Computed values

- IGZO (space group P2/m): r2SCAN calculated smallest direct gap 1.60 eV [experiment: ZnInGaO4 (R-3m): band gap = 3.5 eV (single crystal)]
- Ca3Pr4C2Br10 (space group P-1): HSE06 (remark: 4f levels left out) calculated smallest direct gap 2.43 eV, calculated band gap including spin-orbit coupling 2.43 eV
- SrMgTe2 (space group P3m1): r2SCAN+rVV10 G 9.9 GPa, modulus of elasticity in tension 27.1 GPa
- La2SbN (space group C2/c): r2SCAN+rVV10 ΔHf -1.50 eV/atom
- ErNi6Pt24Pb (space group P4/mmm): r2SCAN density 18.60 g cm⁻³, ΔE vs. competing phases 43 meV atom⁻¹, total density of states (TDOS) at EF 0.90 per eV per atom
- Ac2ScAlO6 (space group R-3): r2SCAN calculated band gap 4.91 eV
- Zn7GeRuMo15O56 (space group P1): r2SCAN ΔHf -1.90 eV/atom
- Hf6Ti2N9 (space group Immm), He interstitial: r2SCAN Eb of one added He atom -0.77 eV, relaxation volume of one He interstitial 1.4 Å³, change in the cell's net magnetic moment due to a single helium interstitial 0.00 Bohr magnetons
- Ba2CaCu2Si2 (space group P-3m1): r2SCAN+rVV10 ΔHf -0.36 eV/atom
- ZnGaAlGeP4 (space group I-4): r2SCAN+rVV10 bulk elastic modulus 89 GPa
- LaBiMgGeO6 (space group R3), element: O, temperature: 1200, vacancies: 2: PET-MAD corrected by r2SCAN+U, by classical dynamics log₁₀ of the oxygen self-diffusion coefficient (or its upper limit) from molecular dynamics with a DFT-corrected interatomic potential at 1200 K with 2% of O sites vacant -6.19 cm²/s, log O-ion conductivity (or upper bound) at 1200 K with 2% O vacancies -0.64 log₁₀ of S/cm, Ea for O diffusion (2% O-site vacancies, DFT-corrected MLIP-MD) 0.43 eV
- Ga4SbAs2P (space group Pmn21): HSE06 calculated band gap 1.38 eV
- Ra2Bi2O7 (space group Imma): HSE06 calculated band gap 1.27 eV
- Ba2PdO3 (space group Immm), (001) slab, slab: large: the study of adsorption in HSE06 (starting from r2SCAN's structures) CO adsorption energy (HSE06) -0.49 eV
- Li23N8H (space group Pmn21), (001) slab: r2SCAN (remark: may be polar) γ_surf 1.34 J/m2
- Co5Pt4Ge (space group P4/m): r2SCAN density 14.23 g cm⁻³, ΔE vs. competing phases 102 meV atom⁻¹, E_coh 5.13 eV/atom, total density of states (TDOS) at EF 0.64 per eV per atom
- Na3LiBa4Te4F4 (space group P-42m), (201) surface: r2SCAN+rVV10 γ_surf 0.66 J/m2
- Pa3O (space group Immm), (051) slab: r2SCAN γ_surf 1.50 J/m2
- rhombohedral K2Sn2O3 (space group R-3m): HSE06 calculated smallest direct gap 1.73 eV, calculated band gap including spin-orbit coupling 1.63 eV
- Li2AgAsS4 (space group I-4): r2SCAN+rVV10 magnetic moment 0.00 μ_B/atom
- GaGe2P (space group R3m): HSE06 calculated band gap 1.16 eV
- Zn7CrTa16O48 (space group Cmmm): r2SCANh calculated band gap 0.82 eV
- Hf2Ta4W2N9 (space group Amm2): r2SCAN G 152 GPa, modulus of elasticity in tension 383 GPa
- Al8Mo11ReN24 (space group Amm2): r2SCAN total density of states (TDOS) at EF 0.11 per eV per atom
- Hf3PdSb7 (space group Pnma), (001) slab: RPBE RPBE ΔE_ads(*H) -0.33 eV, RPBE ΔE_ads(*N) -0.58 eV, RPBE adsorption energy of H relative to that of N 0.25 eV
- Zr2O3Te (space group Pca21): r2SCAN+rVV10 ΔHf -3.09 eV/atom
- Ag47BiS24 (space group Amm2): r2SCANh density 6.65 g cm⁻³
- Ba7CrNb16O48 (space group Pm): r2SCANh calculated band gap 1.59 eV
- V4Rh16Zn19Ge (space group Pm): r2SCAN ΔHf -0.43 eV/atom
- RhIrSi2 (space group P21/m): r2SCAN ΔHf -0.79 eV/atom
- Ba2LuNbO6 (space group Fm-3m), neutral O vacancy, O-rich: HSE06 E_form 6.48 eV
- Li4Ca3Si2N6 (space group C2/m), (010) slab: r2SCAN+rVV10 IP 2.99 eV